rMS-RPBEl gives Cd4SnTe5 [R-3m] a density of states within about 0.2 eV of the Fermi level of 0.178 states/eV per atom.
PBEsol gives Pd2Ni3In2 [C2/m] a density of states within about 0.2 eV of the Fermi level of 0.691 states/eV per atom, a shear modulus (Hill average) of 41.96 GPa, a Young's modulus (Hill average) of 116.1 GPa, a Poisson's ratio (Hill average) of 0.383, a longitudinal speed of sound in a polycrystal of 4.623 km/s and a transverse speed of sound in a polycrystal of 2.011 km/s.
r2SCAN predicts that CrGa2 [P6/mmm] has a density of states within about 0.2 eV of the Fermi level of 0.453 states/eV per atom, a mean Fermi velocity of 5.846 10⁵ m/s, a spin polarisation near the Fermi level of 11.90 %, an elastic constant C11 of 93.96 GPa, an elastic constant C12 of 111.2 GPa and an elastic constant C13 of 25.60 GPa.
r2SCAN gives Fe3Pt2Ni [P3m1] a density of states within about 0.2 eV of the Fermi level of 0.830 states/eV per atom, a spin polarisation near the Fermi level of -62.32 % and a largest spin moment on one atom of 3.161 μB.
WC predicts that Mo2Ag2NiAl3 [P4mm] has a density of states within about 0.2 eV of the Fermi level of 0.753 states/eV per atom, a spin polarisation near the Fermi level of -12.43 % and a largest spin moment on one atom of 0.544 μB.
MS1 predicts that Nb2PtCo3 [R-3m] has a density of states within about 0.2 eV of the Fermi level of 1.163 states/eV per atom.
mBEEF predicts that AuRh7 [Fm-3m] has a density of states within about 0.2 eV of the Fermi level of 1.486 states/eV per atom.
r2SCAN predicts that TaMoN [P4/nmm] has a density of states within about 0.2 eV of the Fermi level of 0.257 states/eV per atom.
r2SCAN gives Hf2Mn3Ga [R-3m] (external pressure of 10 GPa) a density of states within about 0.2 eV of the Fermi level of 0.747 states/eV per atom.
r2SCAN gives PdNi2B [Cmcm] (-1% isotropic strain within the (001) plane) a density of states within about 0.2 eV of the Fermi level of 0.578 states/eV per atom, an energy relative to the unstrained cell of 1.322 meV/atom and a mean in-plane stress, positive in tension of -2.205 GPa.
HSE12 gives AgCu2In5 [Cm] ((001) in-plane biaxial strain of -2.4%, no out-of-plane cell relaxation) (remark: doubtful: the k-mesh, or the interpolation on it, may be too coarse) a density of states within about 0.2 eV of the Fermi level of 0.257 states/eV per atom.
SCAN predicts that LiYbGa [P-6m2] has a density of states within about 0.2 eV of the Fermi level of 0.630 states/eV per atom.
vdW-DF-C09 predicts that Sr2CuPd3P4 [P-4m2] has a density of states within about 0.2 eV of the Fermi level of 0.356 states/eV per atom.
HISS gives A15 Nb3Al [Pm-3n] (-1% uniaxial strain along [001]) a density of states within about 0.2 eV of the Fermi level of 0.841 states/eV per atom, an energy relative to the unstrained cell of -2.869 meV/atom and a uniaxial stress, positive in tension of 1.661 GPa.
r2SCAN predicts that WFe2Ni5 [I4/mmm] has a density of states within about 0.2 eV of the Fermi level of 0.695 states/eV per atom, a spin polarisation near the Fermi level of -42.86 %, a shear modulus (Hill average) of 95.79 GPa, a Young's modulus (Hill average) of 251.3 GPa, an elastic constant C11 of 386.8 GPa and an elastic constant C12 of 95.83 GPa.
GFN1-xTB (tight binding) gives B5N4Sb [Imm2] a density of states within about 0.2 eV of the Fermi level of 0.095 states/eV per atom.
LDA predicts that Co3AgAl4 [P4/mmm] (external pressure of 3 GPa) has a density of states within about 0.2 eV of the Fermi level of 0.491 states/eV per atom.
LDA gives TaTiSi [P4/nmm] a density of states within about 0.2 eV of the Fermi level of 0.558 states/eV per atom.
vdW-DF-C09 predicts that HgPb2Sn2Te5 [R3m] has a density of states within about 0.2 eV of the Fermi level of 0.117 states/eV per atom.
PBEsol predicts that Zn3Al4Ga [R-3m] has a density of states within about 0.2 eV of the Fermi level of 0.348 states/eV per atom.
PBEsol predicts that ScZrBi [I4/mmm] (-3% isotropic strain within the (110) plane) has a density of states within about 0.2 eV of the Fermi level of 0.973 states/eV per atom, an energy relative to the unstrained cell of 26.58 meV/atom and a mean in-plane stress, positive in tension of -6.386 GPa.
PBEsol gives La2Fe2CoPtB4 [C222] (+1.5% strain applied along the [001] axis) a density of states within about 0.2 eV of the Fermi level of 0.490 states/eV per atom, an energy relative to the unstrained cell of 2.771 meV/atom and a uniaxial stress, positive in tension of 4.338 GPa.
r²SCAN-L predicts that Co2Ni2AgAl5 [P2/m] (external pressure of 2 GPa) has a density of states within about 0.2 eV of the Fermi level of 0.494 states/eV per atom.
LDA gives delafossite PdCoO2 [R-3m] (under +2.4% shear between [1-100] and [0001]) a density of states within about 0.2 eV of the Fermi level of 0.211 states/eV per atom and a mean Fermi velocity of 4.171 10⁵ m/s.
LAK predicts that YSc2S3 [P-3m1] has a density of states within about 0.2 eV of the Fermi level of 0.484 states/eV per atom.
optB86b-vdW gives UIr2Ge2 [I4/mmm] (remark: not the ground state) a density of states within about 0.2 eV of the Fermi level of 1.616 states/eV per atom, a spin polarisation near the Fermi level of 66.80 % and a largest spin moment on one atom of 1.986 μB.
WC predicts that Ti3N [P6322] (remark: doubtful: the average over energy may be far from the value at the Fermi level itself, and can even change the other way) has a density of states within about 0.2 eV of the Fermi level of 0.586 states/eV per atom.
PBEsol predicts that Ti3Mo2Ru5 [P4/mmm] has a density of states within about 0.2 eV of the Fermi level of 0.685 states/eV per atom, a shear modulus (Hill average) of 107.5 GPa, a Young's modulus (Hill average) of 283.4 GPa, an elastic constant C11 of 427.6 GPa, an elastic constant C12 of 151.6 GPa and an elastic constant C13 of 200.8 GPa.
TPSS predicts that ScHfP2 [P4/mmm] has a density of states within about 0.2 eV of the Fermi level of 0.313 states/eV per atom and a mean Fermi velocity of 7.710 10⁵ m/s.
LAK predicts that CoReO4 [Cmmm] has a density of states within about 0.2 eV of the Fermi level of 0.381 states/eV per atom.
HSE06 gives Ti3W3C4 [P3m1] a density of states within about 0.2 eV of the Fermi level of 0.487 states/eV per atom.
optB88-vdW predicts that Si2C3 [Imma] has a density of states within about 0.2 eV of the Fermi level of 0.226 states/eV per atom.